Calculated properties

G0W0@ωB97X-D3(BJ)//ωB97X-D3(BJ) predicts that gaseous NiF(dmap) (name: (1-dimethylamino-2-propoxo)fluoronickel) (remark: not checked against measurements) has a binding energy of occupied level 37 counted down from the HOMO, degenerate levels counted once of 17.4 eV, a binding energy of occupied level 38 counted down from the HOMO, degenerate levels counted once of 19.3 eV, a binding energy of occupied level 39 counted down from the HOMO, degenerate levels counted once of 20.8 eV, a binding energy of occupied level 40 counted down from the HOMO, degenerate levels counted once of 23.1 eV, a binding energy of occupied level 41 counted down from the HOMO, degenerate levels counted once of 23.9 eV and a binding energy of occupied level 42 counted down from the HOMO, degenerate levels counted once of 24.5 eV.